Calculated properties

Within one-shot HSE06 on r2SCAN+rVV10 orbitals and geometries, a substrate-free ZrO₂ film 5 cation layers thick, cut parallel to the (001) plane of the tetragonal P42/nmc crystal (indexed with a = 3.6 Å, b = 3.6 Å, c = 5.2 Å, no adsorbates) (remark: not checked against measurements; it may have no barrier to the lower form; only metastable) is found to have an E_surf (mean of both faces) of 1.26 J/m2 and an energy with respect to the bulk monoclinic (P21/c) phase of 504.1 meV per cation.
an unsupported 6-cation-layer Hf₀.₅Zr₀.₅O₂ (100) slab cleaved from the antipolar Pbca phase (Miller indices referred to a 10.0 × 5.2 × 5.1 Å cell, alternating Hf and Zr planes, 1 HF adsorbed per 27 Å² cell on each surface) was studied in PBEsol on r2SCAN+rVV10 geometries (remark: not checked against measurements), where its E_surf (mean of both faces, relative to the crystal and free HF at 0 K) equals 0.49 J/m2, its energy above the monoclinic bulk (space group P21/c), with HF referenced to the free molecule at 0 K equals 176.6 meV per cation and its relative energy of the parent bulk polymorph, referenced to bulk monoclinic P21/c equals 40.9 meV per cation.